Simulation summary

Crystal; Space group; System; Method; Remark; Result
PdAl2; -; slab model of the (111) surface, about 14 Å thick, with Sc for the outermost Al; GGA-PBE; -; "average distance from each atom to its closest neighbor 2.581 Å; separation of the outermost nuclei along the surface normal 12.54 Å; nearest-neighbour separation between a substitutional atom and the host film 2.661 Å"
Zn3CdO4; P-43m; -; HSE06; doubtful: it includes the strain energy of another functional's geometry; alloy formation enthalpy from the F-43m parent compounds ZnO and CdO 25.78 meV/atom
monoclinic HfTa2NbC4; C2/m, monoclinic; neutral carbon vacancy (V_{C}) (next to 1 Hf, 2 Nb and 3 Ta), 32-atom cell; GGA-PBEsol; -; electronic DOS in a window of about ±0.4 eV centered on the Fermi energy 0.313 states/eV per atom
monoclinic SnSi2 (100); C2/m, monoclinic; 18.5 Å film, hydrogen-capped; HSE06; -; valence band maximum below the vacuum level 4.76 eV
tetragonal CuSnO2; P4mm, tetragonal; two-dimensional structure, 2 layers; r²SCAN+D3(BJ); doubtful; electronic DOS in a window of about ±0.2 eV centered on the Fermi energy 0.220 states/eV per atom
triclinic Sb2SeTe2; P1, triclinic; neutral tellurium vacancy (V_{Te}) (site 2 of 4), 30-atom cell, from the pure elements; r²SCAN+D3(BJ); doubtful: it includes the strain energy of another functional's geometry; formation energy 1.39 eV
monoclinic NbP2 (100); C2/m, monoclinic; 11.6 Å film; r²SCAN; -; surface energy 2.30 J/m²
trigonal HgSnN2 (11-20); P3m1, trigonal; 3.5 Å film; GGA-PBEsol; -; surface energy 0.57 J/m²